Simulation summary

1. nickel monosilicide (Pnma), one S atom captured by the Ni monovacancy, S adjacent to 4 Si and 1 Ni: DFT (r2SCAN) lowest of the three local vibrational mode energies of S (host atoms fixed) 27 meV, ħω_2 of S in the frozen host (ω_1 ≤ ω_2 ≤ ω_3) 38 meV, vibrational quantum hν of S in a rigid host (stiffest of three modes) 42 meV
2. molybdenum (Im-3m), S–vacancy complex, S in 13-fold Mo coordination: DFT (r2SCAN) lowest of the three local vibrational mode energies of S (host atoms fixed) 18 meV, ħω_2 of S in the frozen host (ω_1 ≤ ω_2 ≤ ω_3) 19 meV, vibrational quantum hν of S in a rigid host (stiffest of three modes) 19 meV
3. cobalt aluminide (Pm-3m), one S atom captured by the Al monovacancy, S adjacent to 8 Co and 6 Al: DFT (r2SCAN) (remark: run without spin, though r2SCAN would give the crystal moments) lowest of the three local vibrational mode energies of S (host atoms fixed) 25 meV, ħω_2 of S in the frozen host (ω_1 ≤ ω_2 ≤ ω_3) 25 meV, vibrational quantum hν of S in a rigid host (stiffest of three modes) 25 meV
4. titanium disilicide (Fddd), S diffusing interstitially, highest transition state on the 3D diffusion pathway, S neighbors Si ×4 and Ti ×5, host Si moved off-lattice, with S dislodging one Si and taking its place in the equilibrium geometry: DFT (r2SCAN) lower vibrational energy ħω of S perpendicular to the migration path (host atoms fixed) 32 meV, upper local-mode energy ħω_⊥ of sulfur transverse to the path (frozen host) 36 meV
5. scandium trialuminide (Pm-3m), one S atom captured by the Al monovacancy, S adjacent to 8 Al and 4 Sc: DFT (r2SCAN) lowest of the three local vibrational mode energies of S (host atoms fixed) 18 meV, ħω_2 of S in the frozen host (ω_1 ≤ ω_2 ≤ ω_3) 18 meV, vibrational quantum hν of S in a rigid host (stiffest of three modes) 23 meV